First-principles data

Mo1 O9 Sc2 Sr3 (space group #12) was studied in r²SCAN, where its nearest neighbours (Mo–O) equals 1.90 Å, its nearest neighbours (Sc–O) equals 1.97 Å and its nearest neighbours (Sr–O) equals 2.50 Å.

Cl6 Na3 Ti1 (space group #14) was studied in r2SCAN+U, where its nearest neighbours (Ti–Cl) equals 2.44 Å and its nearest neighbours (Na–Cl) equals 2.71 Å.

Te2 Tl1 Tm1 (space group #166) was studied in r2SCAN+rVV10, where its nearest neighbours (Tm–Te) equals 3.04 Å and its nearest neighbours (Tl–Te) equals 3.43 Å.

Cr1 O6 Pd1 Sn1 (space group #102) was studied in r²SCAN, where its nearest neighbours (Cr–O) equals 1.90 Å, its nearest neighbours (Pd–O) equals 1.98 Å and its nearest neighbours (Sn–O) equals 2.03 Å.

Within r²SCAN, F8 Na2 U1 (space group #139) is found to have a nearest neighbours (U–F) of 2.12 Å and a nearest neighbours (Na–F) of 2.39 Å.

Within r2SCAN+rVV10, hexagonal CsCdBr3 is found to have a nearest neighbours (Cd–Br) of 2.78 Å and a nearest neighbours (Cs–Br) of 3.82 Å.

Within r²SCAN, S5 V3 (space group #2) is found to have a nearest neighbours (V–S) of 2.31 Å.

Within r²SCAN, Li2GeF6 (space group P42/mnm) is found to have a nearest neighbours (Ge–F) of 1.80 Å and a nearest neighbours (Li–F) of 2.00 Å.

B6 Ca1 Hf1 O18 Sr6 (space group #148) was studied in r²SCAN, where its nearest neighbours (B–O) equals 1.36 Å, its nearest neighbours (Hf–O) equals 2.06 Å, its nearest neighbours (Ca–O) equals 2.37 Å and its nearest neighbours (Sr–O) equals 2.48 Å.

A15 Ta3Au was studied in r²SCAN, where its nearest neighbours (Ta–Ta) equals 2.61 Å and its nearest neighbours (Ta–Au) equals 2.91 Å.

Ga1 N3 Zr4 (space group #194) was studied in r²SCAN, where its nearest neighbours (Zr–N) equals 2.27 Å and its nearest neighbours (Ga–Zr) equals 2.92 Å.

Within r2SCAN+rVV10, In4Se5S (space group C2/m) is found to have a nearest neighbours (In–Se) of 2.63 Å and a nearest neighbours (In–S) of 2.79 Å.

Ba2ZnHfS5 (space group Cmc21) was studied in r2SCAN+rVV10, where its nearest neighbours (Zn–S) equals 2.25 Å, its nearest neighbours (Hf–S) equals 2.45 Å and its nearest neighbours (Ba–S) equals 3.04 Å.

BaAgAuGeSe4 (space group C2) was studied in r2SCAN+rVV10, where its nearest neighbours (Ge–Se) equals 2.35 Å, its nearest neighbours (Au–Se) equals 2.46 Å, its nearest neighbours (Ag–Se) equals 2.57 Å and its nearest neighbours (Ba–Se) equals 3.36 Å.

Co1 Sn2 (space group #140) was studied in r²SCAN, where its nearest neighbours (Co–Sn) equals 2.72 Å.

Within r²SCAN, As1 In3 O7 (space group #20) is found to have a nearest neighbours (As–O) of 1.81 Å and a nearest neighbours (In–O) of 2.11 Å.

Within r²SCAN, Na1 O3 Os1 (space group #62) is found to have a nearest neighbours (Os–O) of 1.94 Å and a nearest neighbours (Na–O) of 2.29 Å.

Within r²SCAN, Ba1 Mo2 O8 Rb2 (space group #166) is found to have a nearest neighbours (Mo–O) of 1.76 Å, a nearest neighbours (Ba–O) of 2.76 Å and a nearest neighbours (Rb–O) of 2.79 Å.

AgMn2InTe4 (space group I-42m) was studied in r2SCAN+rVV10, where its nearest neighbours (Mn–Te) equals 2.71 Å, its nearest neighbours (Ag–Te) equals 2.78 Å and its nearest neighbours (In–Te) equals 2.80 Å.

Pa1 Sb2 (space group #129) was studied in r2SCAN+rVV10, where its nearest neighbours (Sb–Sb) equals 3.05 Å and its nearest neighbours (Pa–Sb) equals 3.14 Å.

Ba2Lu2O5 (space group P4/mmm) was studied in r²SCAN, where its nearest neighbours (Lu–O) equals 2.05 Å and its nearest neighbours (Ba–O) equals 2.79 Å.

Cu1 F4 K2 (space group #64) was studied in r²SCAN, where its nearest neighbours (Cu–F) equals 1.90 Å and its nearest neighbours (K–F) equals 2.61 Å.

Within r2SCAN+rVV10, Hg2 Mg1 Te3 (space group #36) is found to have a nearest neighbours (Mg–Te) of 2.78 Å and a nearest neighbours (Hg–Te) of 2.82 Å.

Cr1 O6 Sb1 Y1 (space group #163) was studied in r2SCAN+U, where its nearest neighbours (Cr–O) equals 1.92 Å, its nearest neighbours (Sb–O) equals 1.98 Å and its nearest neighbours (Y–O) equals 2.29 Å.

Within r²SCAN, Ir1 Mo1 O6 (space group #14) is found to have a nearest neighbours (Ir–O) of 1.88 Å and a nearest neighbours (Mo–O) of 1.89 Å.

fresnoite-type Cs2V3O8 was studied in r2SCAN+U, where its nearest neighbours (V–O) equals 1.60 Å and its nearest neighbours (Cs–O) equals 2.96 Å.

Within r²SCAN, Ag2 Cr1 F1 S2 (space group #164) is found to have a nearest neighbours (Cr–S) of 2.43 Å and a nearest neighbours (Ag–F) of 2.49 Å.

Within r2SCAN+U, Ba2 Fe1 O6 Y1 (space group #225) is found to have a nearest neighbours (Fe–O) of 1.88 Å, a nearest neighbours (Y–O) of 2.22 Å and a nearest neighbours (Ba–O) of 2.90 Å.

CaAs3 (space group P-1) was studied in r²SCAN, where its nearest neighbours (As–As) equals 2.43 Å and its nearest neighbours (Ca–As) equals 3.02 Å.

Within r²SCAN, Sr2GaGeN (space group P21/m) is found to have a nearest neighbours (Ga–N) of 1.88 Å, a nearest neighbours (Ga–Ge) of 2.45 Å and a nearest neighbours (Sr–N) of 2.51 Å.

Within r²SCAN, Ge1 O6 Te1 Zn1 (space group #149) is found to have a nearest neighbours (Ge–O) of 1.90 Å, a nearest neighbours (Te–O) of 1.93 Å and a nearest neighbours (Zn–O) of 2.16 Å.

CoAs2 (space group Pnnm) was studied in r²SCAN, where its nearest neighbours (Co–As) equals 2.34 Å.